DFT results

cubic Laves phase yttrium dialuminide, neutral aluminum-site vacancy, in the yttrium-rich limit, using a cell of 24 atoms; DFT (PBEsol); formation energy 1.4 eV